Simulation summary

* monoclinic Sr2PbF8 [Cm]: r2SCAN meta-GGA electron effective mass m* 1.00 m₀
* monoclinic Na3Tb2YTe6 [C2/m]: r²SCAN+rVV10 electron effective mass m* 0.45 m₀
* monoclinic Tl3O(OH) [C2/m]: r²SCAN+rVV10 electron effective mass m* 0.81 m₀
* cubic MgTiRhIn [F-43m]: r2SCAN meta-GGA electron effective mass m* 1.30 m₀
* trigonal BaMgHgCl6 [P312]: r²SCAN+rVV10 electron effective mass m* 0.84 m₀
* olivine-type Ca2SiSe4: r²SCAN+rVV10 electron effective mass m* 0.92 m₀
* monoclinic CsK2AlO3 [C2/m]: r2SCAN meta-GGA electron effective mass m* 0.44 m₀
* triclinic Li2AgHgF8 [P-1]: r2SCAN meta-GGA electron effective mass m* 13.00 m₀
* monoclinic GeSCl [Cm]: r²SCAN+rVV10 electron effective mass m* 0.50 m₀
* monoclinic C14H8O3 [C2/c]: r²SCAN+rVV10 electron effective mass m* 2.70 m₀
* RbTaSBr4 [C2]: r²SCAN+rVV10 electron effective mass m* 1.40 m₀
* monoclinic K5HF4 [C2/m]: r2SCAN meta-GGA electron effective mass m* 0.89 m₀
* orthorhombic CsRbPdSe2 [Imm2]: r²SCAN+rVV10 electron effective mass m* 0.95 m₀
* Fr3YF7 [Cm]: r2SCAN meta-GGA electron effective mass m* 5.70 m₀
* monoclinic K2PmSmTe4 [P2/m]: r²SCAN+rVV10 electron effective mass m* 0.49 m₀
* Tl2TbErSe4 [P2/m]: r²SCAN+rVV10 electron effective mass m* 0.89 m₀
* RbBa2BiO [P4/mmm]: r²SCAN+rVV10 electron effective mass m* 0.17 m₀
* rhombohedral SmHIBr [R3m]: r²SCAN+rVV10 electron effective mass m* 1.10 m₀
* monoclinic RbLiUBr5 [C2/c]: r²SCAN+U electron effective mass m* 4.30 m₀
* half-Heusler ZrPdPb: r2SCAN meta-GGA electron effective mass m* 0.56 m₀
* monoclinic Au2P7 [C2/m]: r2SCAN meta-GGA electron effective mass m* 0.60 m₀
* orthorhombic Ni2VBO6 [Pnma]: r²SCAN+U electron effective mass m* 14.00 m₀
* orthorhombic Ba2SiSe4 [Ama2]: r²SCAN+rVV10 electron effective mass m* 0.62 m₀
* monoclinic Ba3CaSb2O9 [C2/c]: r2SCAN meta-GGA electron effective mass m* 0.47 m₀
* monoclinic SnV2Cl6 [C2/m]: r²SCAN+U+rVV10 electron effective mass m* 2.30 m₀
* GaGeO3 [P-31m]: r2SCAN meta-GGA electron effective mass m* 0.30 m₀
* rhombohedral La2CuRhO6 [R-3]: r2SCAN meta-GGA electron effective mass m* 4.40 m₀
* triclinic C13H17NO3 [P-1]: r²SCAN+rVV10 electron effective mass m* 4.30 m₀
* rhombohedral Cs2PbV2O7 [R-3m]: r2SCAN meta-GGA electron effective mass m* 2.90 m₀
* triclinic CrSnSe2 [P1]: r2SCAN meta-GGA electron effective mass m* 1.40 m₀
* orthorhombic LiBH4 (lithium tetrahydroborate) [Pnma]: r2SCAN meta-GGA electron effective mass m* 1.50 m₀
* orthorhombic Rb2CuAgH4 [Fddd]: r2SCAN meta-GGA electron effective mass m* 0.40 m₀